Simulation summary

Crystal; Symmetry; System; Theory; Result
Sn2SeTe; -; freestanding sheet, ε_biax = -2.4% in plane; GW (G0W0 from r2SCAN); computed bandgap 0.40 eV
Mg2SnSiAs4; I-4; +2% biaxial strain in the (100) plane, other dimensions held; PBEsol; electron effective mass 0.08 m₀
orthorhombic FeMg2PN4; Fmm2, orthorhombic; -; PBEsol; E_form -0.61 eV/atom
GaBN2; P-4m2; +2% uniaxial strain along [110]; r2SCAN; cell volume per atom 8.5 Å³/atom